Formula	Case	Functional	Remark	QTAIM charge on the reacting Ti atom at the transition state [e]	QTAIM charge on the reacting O atom at the transition state [e]	QTAIM charge on the reacting Si atom at the transition state [e]	QTAIM charge on the reacting Cl atom at the transition state [e]
anatase TiO2(101) without adsorbates	reaction SiCl4 → SiCl3* + Cl* (dissociative adsorption), 1.16 nm² cell	r2SCAN+rVV10	charges from the smooth valence density	2.29	-1.13	2.89	-0.71